DFT results

Crystal  Symmetry  System  Theory  Remark  Voronoi spin population of the atom [electrons]
alpha-Al2O3  R-3c  Ir on Al's site, charge -2, spin 1, about C3 symmetry, nucleus: Ir with 6 O at 2.13 to 2.32 Å, part of the defect and with the most spin  DD-PBE0 on HSE06 geometries  this charge is never the stable one  1.562
beta-SiC  -  Ag atom occupying a Si lattice site (AgSi), 3C polytype, charge 0, spin 3/2, about Td symmetry, nucleus: Si with 4 C at 1.88 to 1.89 Å, 5.34 Å from the atom with the most spin, mean of 12 alike  r2SCAN on HSE06 geometries  -  -0.001